Simulation summary

At the detailed balance with unit sticking on optB88-vdW//rev-vdW-DF2 level, adsorbed AlHF2 on Al-terminated Ni2Al3(10-11) (remark: the same calculation in rev-vdW-DF2 missed its lab check on binding energies) shows a lg(k_des/s⁻¹) at T = 200 °C of -7.9, a lg(k_des/s⁻¹) at T = 300 °C of -3.6 and a lg(k_des/s⁻¹) at T = 400 °C of -0.5.
At the detailed balance with unit sticking on optB88-vdW//rev-vdW-DF2 level, Al(CH3CH(CH2)CH3)2(dmap) adsorbed on Al-terminated NiAl(100) (dmap: 1-dimethylamino-2-propoxide) (remark: the same calculation in rev-vdW-DF2 missed its lab check on binding energies) shows a lg(k_des/s⁻¹) at T = 200 °C of -10.0, a lg(k_des/s⁻¹) at T = 300 °C of -4.8 and a lg(k_des/s⁻¹) at T = 400 °C of -1.2.
At the detailed balance with unit sticking on RPBE//rev-vdW-DF2 level, Al(CH3CH(CH2)CH3)Cl2 adsorbed on Al/Cu-terminated η2-CuAl(001) (axes b < c < a) (remark: the same calculation in rev-vdW-DF2 missed its lab check on binding energies) shows a lg(k_des/s⁻¹) at T = 200 °C of 6.8, a lg(k_des/s⁻¹) at T = 300 °C of 8.7 and a lg(k_des/s⁻¹) at T = 400 °C of 10.0.